{"formula": "tetragonal Sn2CGe", "sg": "P-4m2, No. 115", "xc": "r²SCAN", "density [g/cm³]": 6.146, "mean distance to the nearest neighbour [Å]": 2.387, "lattice constant a [Å]": 3.952, "lattice constant c [Å]": 11.14, "mean distance from the Sn site to its first shell of neighbours [Å]": 2.378}
{"formula": "hexagonal YAu5", "sg": "P6/mmm, No. 191", "xc": "r²SCAN", "density [g/cm³]": 14.64, "mean distance to the nearest neighbour [Å]": 2.834, "lattice constant a [Å]": 5.444, "lattice constant c [Å]": 4.746, "mean distance from the Au site to its first shell of neighbours [Å]": 2.805}
{"formula": "triclinic TaTiW8", "sg": "P-1, No. 2", "xc": "r²SCAN", "density [g/cm³]": 17.60, "mean distance to the nearest neighbour [Å]": 2.733, "lattice constant a [Å]": 5.269, "lattice constant b [Å]": 5.270, "lattice constant c [Å]": 6.907, "mean distance from Ti to its 8 nearest neighbours [Å]": 2.761}
{"formula": "tetragonal Cs2BaSrCl6", "sg": "P4/m, No. 83", "xc": "HSE06", "density [g/cm³]": 3.045, "mean distance to the nearest neighbour [Å]": 3.047, "lattice constant a [Å]": 8.037, "lattice constant c [Å]": 5.939, "mean distance from Sr to its 6 nearest neighbours [Å]": 2.905, "mean distance from Ba to its 6 nearest neighbours [Å]": 3.015}
{"formula": "orthorhombic NbW3CN3", "sg": "Pmm2, No. 25", "xc": "r²SCAN", "density [g/cm³]": 13.96, "mean distance to the nearest neighbour [Å]": 2.186, "lattice constant a [Å]": 2.848, "lattice constant b [Å]": 2.902, "lattice constant c [Å]": 10.05, "mean distance from the Nb site to its 6 nearest neighbours [Å]": 2.220}
{"formula": "cubic VFeCoAl", "sg": "F-43m, No. 216", "xc": "PBEsol", "density [g/cm³]": 7.054, "mean distance to the nearest neighbour [Å]": 2.451, "lattice constant a [Å]": 5.661, "mean distance from the Al site to its 8 nearest neighbours [Å]": 2.451}
{"formula": "KBrCl2", "sg": "R-3m", "xc": "PBEsol", "density [g/cm³]": 2.837, "mean distance to the nearest neighbour [Å]": 2.630, "lattice constant a [Å]": 5.794, "lattice constant c [Å]": 11.47, "mean distance from the K site to its 8 nearest neighbours [Å]": 3.370}
{"formula": "CdTi2C", "sg": "R3m", "xc": "r²SCAN", "density [g/cm³]": 6.111, "mean distance to the nearest neighbour [Å]": 2.346, "lattice constant a [Å]": 3.086, "lattice constant c [Å]": 21.76, "mean distance from the Cd site to its 12 nearest neighbours [Å]": 3.079}
{"formula": "orthorhombic In4Ga2NPSb4", "sg": "Pmm2, No. 25", "xc": "r²SCAN", "density [g/cm³]": 5.706, "mean distance to the nearest neighbour [Å]": 2.453, "lattice constant a [Å]": 4.192, "lattice constant b [Å]": 13.03, "lattice constant c [Å]": 6.023, "mean distance from In to its nearest neighbour [Å]": 2.356}
{"formula": "rhombohedral In3AlSb2As2", "sg": "R3m, No. 160", "xc": "r²SCAN", "density [g/cm³]": 5.247, "mean distance to the nearest neighbour [Å]": 2.645, "lattice constant a [Å]": 4.401, "lattice constant c [Å]": 43.29, "mean distance from the Sb site to its 4 nearest neighbours [Å]": 2.778}
{"formula": "trigonal AlGa3P4", "sg": "P3m1, No. 156", "xc": "r²SCAN", "density [g/cm³]": 3.674, "mean distance to the nearest neighbour [Å]": 2.361, "lattice constant a [Å]": 3.848, "lattice constant c [Å]": 12.69, "mean distance from the Al site to its 4 nearest neighbours [Å]": 2.365}
{"formula": "orthorhombic BiSbIn2O6", "sg": "Pmn2_1, No. 31", "xc": "r²SCAN", "density [g/cm³]": 8.008, "mean distance to the nearest neighbour [Å]": 2.109, "lattice constant a [Å]": 8.063, "lattice constant b [Å]": 6.117, "lattice constant c [Å]": 5.519, "mean distance from Bi to its 3 nearest neighbours [Å]": 2.194}